GaAl3AsBi3 (space group P3m1); HSE06 (remark: without LO-TO splitting); top zone-centre optical mode 348 cm-1
Ti6Nb2VZn3 (space group No. 65), +2.4% biaxial strain in the (001) plane; r2SCAN (remark: without LO-TO splitting); top zone-centre optical mode 250 cm-1
Ti4VC4 (space group No. 87); r2SCAN (remark: without LO-TO splitting); top zone-centre optical mode 731 cm-1
Ba2SrAl2O6 (space group No. 12); SevenNet-0 (machine-learned potential) (remark: without LO-TO splitting); top zone-centre optical mode 881 cm-1
CaZnPtGe2 (space group No. 119); PET-OMAD-S (machine-learned potential) (remark: without LO-TO splitting); top zone-centre optical mode 247 cm-1
alpha-selenious anhydride, +2.25% shear strain between [110] and [001]; HSE06+D3(BJ) (remark: without LO-TO splitting); top zone-centre optical mode 972 cm-1
RhCu5 (space group No. 123); SevenNet-l3i5 (machine-learned potential) (remark: without LO-TO splitting); top zone-centre optical mode 261 cm-1
LaTe2 (lanthanum ditelluride) (space group No. 12), +1.5% uniaxial strain along [100]; PBEsol (remark: without LO-TO splitting); top zone-centre optical mode 151 cm-1
chalcopyrite zinc tin diarsenide (space group No. 122); PET-OMat-S+D3(BJ) (machine-learned potential) (remark: without LO-TO splitting); top zone-centre optical mode 242 cm-1
SrSnSb2O8 (space group No. 12); r2SCAN (remark: without LO-TO splitting); top zone-centre optical mode 818 cm-1
Co3NiRu4 (space group No. 229), on the lattice of Co3NiMn4; HSE06 (remark: doubtful; without LO-TO splitting); top zone-centre optical mode 293 cm-1
SrCuTeF (space group No. 129), -2.4% uniaxial strain along [100]; r2SCAN (remark: without LO-TO splitting); top zone-centre optical mode 285 cm-1
CsIrS2 (space group P-3m1); optB86b-vdW (remark: without LO-TO splitting); top zone-centre optical mode 335 cm-1
Tl2SeSO5 (space group No. 1); HSE06 (remark: without LO-TO splitting); top zone-centre optical mode 1124 cm-1
CdIn4P4Se (space group No. 160), on the lattice of CdGa4P4Se; r2SCAN (remark: without LO-TO splitting); top zone-centre optical mode 414 cm-1
BeCdGe2As4 (space group I-4), -2% uniaxial strain along [001]; PET-OMat-S (machine-learned potential) (remark: without LO-TO splitting); top zone-centre optical mode 469 cm-1